Computed values

## rhombohedral Li₂AgAl₂ [R3̄m, rhombohedral]
DFT-r2SCAN results
hyperbolic window width ΔE: 0.00 eV
CIELAB chroma: 2
L*: 80
redness (a*): -2
yellowness (b*): 1
smallest principal value of ħω_p: 5.73 eV

## rhombohedral Ti₅CN₄ [R3̄m, rhombohedral]
DFT-r2SCAN results
hyperbolic window width ΔE: 0.00 eV
CIELAB chroma: 26
L*: 64
redness (a*): 23
yellowness (b*): 12
smallest principal value of ħω_p: 6.34 eV

## tetragonal ScTiSn [P4/nmm, tetragonal]
r2SCAN+rVV10 results
hyperbolic window width ΔE: 0.00 eV
CIELAB chroma: 5
L*: 78
redness (a*): -1
yellowness (b*): 5
smallest principal value of ħω_p: 1.23 eV

## Ni7Cu [Fm-3m]
DFT-r2SCAN results
hyperbolic window width ΔE: 0.00 eV
CIELAB chroma: 1
L*: 85
redness (a*): 1
yellowness (b*): -1
smallest principal value of ħω_p: 6.71 eV

## cubic Pr₃Pt₃Sb₄ [I4̄3d, cubic]
DFT-r2SCAN results
hyperbolic window width ΔE: 0.00 eV
CIELAB chroma: 5
L*: 71
redness (a*): -5
yellowness (b*): 0.0
smallest principal value of ħω_p: 1.47 eV

## cubic In₄SbTe₃ [Pm3̄m, cubic]
r2SCAN+rVV10 results
hyperbolic window width ΔE: 0.00 eV
CIELAB chroma: 9
L*: 76
redness (a*): 3
yellowness (b*): -9
smallest principal value of ħω_p: 6.16 eV

## rhombohedral La₄GeAsTe₂ [R3̄m, rhombohedral]
DFT-r2SCAN results
hyperbolic window width ΔE: 0.00 eV
CIELAB chroma: 5
L*: 64
redness (a*): -5
yellowness (b*): 0.0
smallest principal value of ħω_p: 1.82 eV

## orthorhombic FeCo₂B [Pnma, orthorhombic]
DFT-r2SCAN results
hyperbolic window width ΔE: 0.00 eV
CIELAB chroma: 3
L*: 81
redness (a*): 0.00
yellowness (b*): 3
smallest principal value of ħω_p: 2.80 eV

## hexagonal ErZnAl [P6₃/mmc, hexagonal]
DFT-r2SCAN results
hyperbolic window width ΔE: 0.00 eV
CIELAB chroma: 12
L*: 72.1
redness (a*): 8
yellowness (b*): 10
smallest principal value of ħω_p: 4.46 eV

## cubic NaCd₃ [Fm3̄m, cubic]
r2SCAN+rVV10 results
hyperbolic window width ΔE: 0.00 eV
CIELAB chroma: 3
L*: 95
redness (a*): 0.00
yellowness (b*): 3
smallest principal value of ħω_p: 7.62 eV

## orthorhombic TaPd₅ [Cmmm, orthorhombic]
DFT-r2SCAN results
hyperbolic window width ΔE: 0.00 eV
CIELAB chroma: 4
L*: 82
redness (a*): 4
yellowness (b*): -2
smallest principal value of ħω_p: 2.99 eV

## tetragonal TaMo₂ [I4/mmm, tetragonal]
DFT-r2SCAN results
hyperbolic window width ΔE: 0.00 eV
CIELAB chroma: 4
L*: 79
redness (a*): 3
yellowness (b*): -3
smallest principal value of ħω_p: 6.58 eV

## monoclinic MgBi₂ [C2/m, monoclinic]
r2SCAN+rVV10 results
hyperbolic window width ΔE: 0.00 eV
CIELAB chroma: 1
L*: 85.6
redness (a*): 0.00
yellowness (b*): -1
smallest principal value of ħω_p: 3.05 eV

## orthorhombic Ti₃AlO [Cmcm, orthorhombic]
DFT-r2SCAN results
hyperbolic window width ΔE: 0.00 eV
CIELAB chroma: 3
L*: 78
redness (a*): -1
yellowness (b*): 2
smallest principal value of ħω_p: 2.12 eV

## α-Ti₃SiC₂
DFT-r2SCAN results
hyperbolic window width ΔE: 0.00 eV
CIELAB chroma: 2
L*: 76.7
redness (a*): 0.00
yellowness (b*): 2
smallest principal value of ħω_p: 4.02 eV

## tetragonal Fe₈Ir [I4/mmm, tetragonal]
DFT-r2SCAN results
hyperbolic window width ΔE: 0.00 eV
CIELAB chroma: 3
L*: 78
redness (a*): 0.00
yellowness (b*): 3
smallest principal value of ħω_p: 5.15 eV

## hexagonal Ba₁₀Ge₇O₃ [P6̄m2, hexagonal]
r2SCAN+rVV10 results
hyperbolic window width ΔE: 0.17 eV
CIELAB chroma: 6
L*: 64.1
redness (a*): -5
yellowness (b*): -2
smallest principal value of ħω_p: 0.74 eV

## orthorhombic Ta₃Al [Cmcm, orthorhombic]
DFT-r2SCAN results
hyperbolic window width ΔE: 0.00 eV
CIELAB chroma: 4
L*: 79
redness (a*): -1
yellowness (b*): 4
smallest principal value of ħω_p: 2.62 eV

## tetragonal Sn₄SbTe₃ [I4/mmm, tetragonal]
DFT-r2SCAN results
hyperbolic window width ΔE: 0.00 eV
CIELAB chroma: 3
L*: 88
redness (a*): 2
yellowness (b*): -2
smallest principal value of ħω_p: 2.89 eV

## orthorhombic ErZn₂ [Imma, orthorhombic]
DFT-r2SCAN results
hyperbolic window width ΔE: 0.00 eV
CIELAB chroma: 11
L*: 78.5
redness (a*): 1
yellowness (b*): 11
smallest principal value of ħω_p: 3.90 eV

## ZrCuGeAs [P4/nmm]
DFT-r2SCAN results
hyperbolic window width ΔE: 0.00 eV
CIELAB chroma: 4
L*: 76
redness (a*): -3
yellowness (b*): 2
smallest principal value of ħω_p: 1.77 eV

## orthorhombic TaFeGe [Pnma, orthorhombic]
DFT-r2SCAN results
hyperbolic window width ΔE: 0.00 eV
CIELAB chroma: 2
L*: 76
redness (a*): 1
yellowness (b*): 2
smallest principal value of ħω_p: 2.18 eV

## rhombohedral Sb₈S₃ [R3̄m, rhombohedral]
r2SCAN+D4 results
hyperbolic window width ΔE: 0.00 eV
CIELAB chroma: 2
L*: 81
redness (a*): -2
yellowness (b*): -1
solar absorptivity of a planar surface: 47 %

## epsilon1-Cu3Ge [Pmmn]
DFT-r2SCAN results
hyperbolic window width ΔE: 0.00 eV
CIELAB chroma: 6
L*: 78
redness (a*): -1
yellowness (b*): -6
smallest principal value of ħω_p: 6.41 eV

## tetragonal Zr₅Si₂Bi [I4/mcm, tetragonal]
DFT-r2SCAN results
hyperbolic window width ΔE: 0.00 eV
CIELAB chroma: 3
L*: 73.2
redness (a*): -1
yellowness (b*): 3
smallest principal value of ħω_p: 2.30 eV

## rhombohedral ScTi₂N₂ [R3̄m, rhombohedral]
DFT-r2SCAN results
hyperbolic window width ΔE: 0.00 eV
CIELAB chroma: 7
L*: 71
redness (a*): 3
yellowness (b*): 7
smallest principal value of ħω_p: 3.02 eV

## tetragonal Pr₄SnTe₃ [I4/mmm, tetragonal]
DFT-r2SCAN results
hyperbolic window width ΔE: 0.00 eV
CIELAB chroma: 5
L*: 64
redness (a*): -3
yellowness (b*): 4
smallest principal value of ħω_p: 3.46 eV

## orthorhombic CaAg₂Ga [Pnma, orthorhombic]
DFT-r2SCAN results
hyperbolic window width ΔE: 0.00 eV
CIELAB chroma: 2
L*: 83
redness (a*): -1
yellowness (b*): -2
smallest principal value of ħω_p: 2.17 eV

## hexagonal YHf₂B₆ [P6/mmm, hexagonal]
DFT-r2SCAN results
hyperbolic window width ΔE: 0.00 eV
CIELAB chroma: 3
L*: 72
redness (a*): -1
yellowness (b*): -3.1
smallest principal value of ħω_p: 5.12 eV

## RhTe2 [Pa-3]
r2SCAN+rVV10 results
hyperbolic window width ΔE: 0.00 eV
CIELAB chroma: 2
L*: 75
redness (a*): 0.00
yellowness (b*): -2
smallest principal value of ħω_p: 4.01 eV

## Hf6C5 [C2/m]
r2SCAN+rVV10 results
hyperbolic window width ΔE: 0.00 eV
CIELAB chroma: 1
L*: 72
redness (a*): -1
yellowness (b*): 0.0
smallest principal value of ħω_p: 3.44 eV

## tetragonal RuNbO₄ [I4₁md, tetragonal]
DFT-r2SCAN results
hyperbolic window width ΔE: 0.00 eV
CIELAB chroma: 2
L*: 62
redness (a*): 2
yellowness (b*): -1
solar absorptivity of a planar surface: 70 %